First-principles data

Q: What does r2SCAN+rVV10 give for Cs2Br5Cl (P2_1/m)?
A: The mass per unit volume is 3.97 g/cm³, the energy relative to the most stable decomposition products is 0 meV per atom and the atomization energy per atom is 2.45 eV atom⁻¹.

Task: estimate the rev-vdW-DF2 result for In2Si2Te3Se3 (R3).
Answer: mass per unit volume 5.35 g/cm³ and energy relative to the most stable decomposition products 24 meV per atom

Task: estimate the DFT-PBEsol result for RaAcIrPt (P3m1).
Answer: mass per unit volume 12.32 g/cm³ and density of states at the Fermi energy 0.30 per eV per atom

Task: estimate the rev-vdW-DF2 result for GaReNCl7 (Cm).
Answer: mass per unit volume 3.32 g/cm³ and energy relative to the most stable decomposition products 72 meV per atom

Task: estimate the DFT-r2SCAN result for ZrBeZn (P6_3/mmc).
Answer: mass per unit volume 5.98 g/cm³, energy relative to the most stable decomposition products 53 meV per atom, atomization energy per atom 3.91 eV atom⁻¹ and density of states at the Fermi energy 0.55 per eV per atom

Task: estimate the DFT-PBEsol result for YCr2H6 (Pmma).
Answer: mass per unit volume 4.75 g/cm³ and density of states at the Fermi energy 0.28 per eV per atom

Task: estimate the r2SCAN+rVV10 result for Ca2CdP2 (Cmc21).
Answer: mass per unit volume 3.61 g/cm³, energy relative to the most stable decomposition products -46 meV per atom and atomization energy per atom 3.66 eV atom⁻¹

Task: estimate the DFT-r2SCAN result for LaLu2Rh (P4/mmm).
Answer: mass per unit volume 9.48 g/cm³, energy relative to the most stable decomposition products 70 meV per atom, atomization energy per atom 4.99 eV atom⁻¹ and density of states at the Fermi energy 1.04 per eV per atom

Q: What does r2SCAN+rVV10 give for SnBi (Fm-3m)?
A: The mass per unit volume is 8.81 g/cm³, the atomization energy per atom is 2.94 eV atom⁻¹ and the density of states at the Fermi energy is 0.447 per eV per atom.

Q: What does DFT-r2SCAN give for PtO2 (Pnma)?
A: The mass per unit volume is 11.13 g/cm³, the energy relative to the most stable decomposition products is 24 meV per atom and the atomization energy per atom is 4.39 eV atom⁻¹.
Measurements on PtO2 (P-3m1) find a density of 10.2 g/cm³.

Q: What does DFT-r2SCAN give for LiSbSiO5 (Cc)?
A: The mass per unit volume is 4.24 g/cm³, the energy relative to the most stable decomposition products is 2 meV per atom and the atomization energy per atom is 5.16 eV atom⁻¹.

Q: What does DFT-r2SCAN give for C40 NbGe2?
A: The mass per unit volume is 8.15 g/cm³, the energy relative to the most stable decomposition products is -33 meV per atom, the atomization energy per atom is 5.06 eV atom⁻¹ and the density of states at the Fermi energy is 0.47 per eV per atom.
Experiment gives it a density of 8.2 g/cm³ (CrSi2 type, x-ray density).

Task: estimate the DFT-PBEsol result for CuS (P-6m2).
Answer: mass per unit volume 4.86 g/cm³ and density of states at the Fermi energy 0.27 per eV per atom
Experiment gives CuS (covellite, P63/mmc) a density of 4.6 g/cm³.

Task: estimate the DFT-r2SCAN result for Ca4HF7 (Pm).
Answer: mass per unit volume 3.30 g/cm³, energy relative to the most stable decomposition products 37 meV per atom and atomization energy per atom 5.16 eV atom⁻¹

Task: estimate the r2SCAN+rVV10 result for Cs2SnICl3 (Cmc21).
Answer: mass per unit volume 3.69 g/cm³, energy relative to the most stable decomposition products 22 meV per atom and atomization energy per atom 3.22 eV atom⁻¹

Task: estimate the r2SCAN+rVV10 result for β-B2O3.
Answer: mass per unit volume 3.13 g/cm³, energy relative to the most stable decomposition products -1864 meV per atom and atomization energy per atom 6.81 eV atom⁻¹
As measured, it has a density of 3.11 g/cm³ (B2O3-II). As measured, B2O3 (phase not stated) has a cohesive energy of 748.81 kcal/mol (single crystal, 0 K).

Q: What does DFT-r2SCAN give for ZrFe2Si2 (I4/mmm)?
A: The mass per unit volume is 6.03 g/cm³, the energy relative to the most stable decomposition products is -22 meV per atom, the atomization energy per atom is 5.43 eV atom⁻¹ and the density of states at the Fermi energy is 0.26 per eV per atom.

Q: What does r2SCAN+D4 give for SeBr4 (I4/mmm)?
A: The mass per unit volume is 4.50 g/cm³, the energy relative to the most stable decomposition products is 197 meV per atom and the density of states at the Fermi energy is 0.49 per eV per atom.
In the lab, SeBr4 (phase not stated) shows a density of 4.03 g/cm³ (195 K).

Task: estimate the vdW-DF-cx result for Nb2S2BrCl (P3m1).
Answer: mass per unit volume 5.14 g/cm³ and energy relative to the most stable decomposition products 42 meV per atom

Q: What does r2SCAN+rVV10 give for ThSbTe (I4/mmm)?
A: The mass per unit volume is 8.96 g/cm³, the energy relative to the most stable decomposition products is 24 meV per atom, the atomization energy per atom is 5.09 eV atom⁻¹ and the density of states at the Fermi energy is 0.38 per eV per atom.

Task: estimate the r2SCAN+rVV10 result for D019 LaAl3.
Answer: mass per unit volume 4.11 g/cm³, energy relative to the most stable decomposition products -23 meV per atom, atomization energy per atom 4.34 eV atom⁻¹ and density of states at the Fermi energy 0.34 per eV per atom
Measurements on it find a density of 4.12 g/cm³ (X-ray density).

Q: What does DFT-r2SCAN give for rutile-type ZrO2?
A: The mass per unit volume is 5.30 g/cm³, the energy relative to the most stable decomposition products is 62 meV per atom and the atomization energy per atom is 7.47 eV atom⁻¹.
In the lab, ZrO2 (baddeleyite, P21/c) shows a density of 5.69 g/cm³ (specific gravity of pigment). In the lab, ZrO2 (phase not stated) shows a cohesive energy of 7.573 eV per atom (heats of formation).

Q: What does DFT-PBEsol give for BaMg3Pd2 (P6/mmm)?
A: The mass per unit volume is 5.20 g/cm³ and the density of states at the Fermi energy is 0.50 per eV per atom.

Q: What does DFT-r2SCAN give for TlVO2F2 (P21)?
A: The mass per unit volume is 5.72 g/cm³, the energy relative to the most stable decomposition products is 5 meV per atom and the atomization energy per atom is 4.83 eV atom⁻¹.